DFT results

formula; case; theory; remark; Cu 2p3/2 binding energy (referenced to the Fermi level, calibrated to one measured line) [eV]; EB(Cu 2p3/2) − EB(substrate Cu 2p3/2) [eV]; initial-state contribution to the Cu 2p3/2 core-level shift relative to the substrate peak [eV]; final-state contribution to the Cu 2p3/2 core-level shift relative to the substrate peak [eV]
clean Cu(111); "surface Cu atom (bonded to 9 Cu, and to In of the adsorbate; level with the adsorbate-free surface's top heavy atom; one of 3 alike) beside reacted InMe3 (split into CH3In (on Cu) and 2 × CH3 (on Cu)), 1.14 nm⁻² coverage"; r²SCAN ΔSCF on r²SCAN+rVV10 geometries; "its lab check passed, but had no case like this; other products may be lower"; 932.89; 0.09; 0.09; 0.00